Simulation summary

## NaFeO₂ (112̄0) surface in R3̄m, film thickness 7.1 Å
RPBE results
N(E) within ~0.2 eV of EF: 0.634 states/eV per atom
DOS spin polarization near EF: -32.80 %
largest atomic spin magnetic moment: 2.837 μB

## ordered ZrSi₀.₅Ge₀.₅ (010) surface in P2₁/m, film thickness 3.9 Å
rev-vdW-DF2 results
N(E) within ~0.2 eV of EF: 0.715 states/eV per atom

## NiH, (001) film, about 9 Å thick, with Co for the outermost Ni
DFT-PBE results
N(E) within ~0.2 eV of EF: 0.775 states/eV per atom
DOS spin polarization near EF: -63.10 %
largest atomic spin magnetic moment: 1.420 μB

## ZnSiP₂ in R3m
DFT-PBE results
N(E) within ~0.2 eV of EF: 0.132 states/eV per atom